DFT results

raspite (PbWO4) (P21/c) by r2SCAN → rigidity modulus 29 GPa, elastic modulus 75 GPa
Ba4GeO3 (No. 11) by r2SCAN → rigidity modulus 27 GPa, elastic modulus 70 GPa
Sr2PbSnTe4 (No. 166) by r2SCAN → rigidity modulus 23 GPa, elastic modulus 57 GPa
Pb2TeF2 (I4/mmm) by r2SCAN+rVV10 → rigidity modulus 21 GPa, elastic modulus 56 GPa
Ca7Cd2Se3S6 (No. 164) by r2SCAN+rVV10 → rigidity modulus 40 GPa, elastic modulus 99 GPa
MnIrPd (No. 129) by r2SCAN → rigidity modulus 100 GPa, elastic modulus 254 GPa
Al3CrO6 (No. 146) by r2SCAN → rigidity modulus 152 GPa, elastic modulus 379 GPa
Rh3SnBi (No. 187) by r2SCAN+rVV10 → rigidity modulus 32.9 GPa, elastic modulus 92.5 GPa